Formula	Space group	Theory	Alloy formation enthalpy from the P-3m1 parent compounds Pd2AgS3 and Pt2AgS3 [meV atom⁻¹]
Pd3PtAg2S6	P-3m1	TPSSh	-10.39